DFT results

DD-PBE0 on HSE06 geometries gives C on Si's site next to a vacancy of Si in 4H-SiC (P63mc) (4H polytype, charge -2, spin 1, on the hexagonal site of Si and the quasi-cubic site of Si, about C1 symmetry) (remark: such values missed their lab check; not corrected for spin contamination; D's sign means little) a zero-field splitting D (spin-spin part only) of 2228 MHz and a size of the zero-field splitting E (spin-spin part only) of 683 MHz.
HSE06 predicts that F on C's site in C (Fd-3m) (charge 0, spin 3/2, about C3v symmetry) (remark: such values missed their lab check; a state with opposed spins is lower; not HSE06's ground state; not corrected for spin contamination) has a zero-field splitting D (spin-spin part only) of 2303 MHz and a size of the zero-field splitting E (spin-spin part only) of 0.00 MHz.
HSE06 gives Sn_{Si}-O_{i} in alpha-quartz SiO2 (Q = +2, S = 1, ~C1) (remark: such values missed their lab check; not corrected for spin contamination; values under 150 MHz may be the supercell's) a zero-field splitting D (spin-spin part only) of 59592 MHz and a size of the zero-field splitting E (spin-spin part only) of 122 MHz.
PBEsol on HSE06 geometries predicts that N_{O} in bixbyite In2O3 (Q = +3, S = 1, ~C1) (remark: such values missed their lab check; not corrected for spin contamination) has a zero-field splitting D (spin-spin part only) of 28376 MHz and a size of the zero-field splitting E (spin-spin part only) of 216 MHz.